Simulation summary

| Compound | Symmetry | Theory | Remark | Formation energy referenced to the I4/mcm phases of SrTiO₃ and CaTiO₃ [meV atom⁻¹] |
|---|---|---|---|---|
| tetragonal SrCaTi₂O₆ (strontium calcium titanium oxide) | I4̄2m, tetragonal | WC | doubtful: it includes the strain energy of another functional's geometry | 5.992 |